DFT results

With DFT (r2SCAN), we obtain for orthorhombic TiNiCu [No. 62] an unscreened plasma energy of the conduction electrons of 3.78 eV, a smallest principal Drude plasma energy ħω_p of 3.12 eV, a lowest plasmon frequency of 13.92 eV, a fraction of incident sunlight absorbed by an opaque specimen of 47 %, a daylight transmission at 10 nm thickness of 17 % and a width of the energy range where the principal components of Re ε differ in sign of 0.00 eV.
Calculations on NbCuSi [P4/nmm] with DFT (r2SCAN) yield an unscreened plasma energy of the conduction electrons of 2.47 eV, a lowest plasmon frequency of 20.11 eV, a fraction of incident sunlight absorbed by an opaque specimen of 45 %, a daylight transmission at 10 nm thickness of 23 %, a width of the energy range where the principal components of Re ε differ in sign of 0.00 eV and an average interband contribution to Im(ε) in the 800–2500 nm range of 39.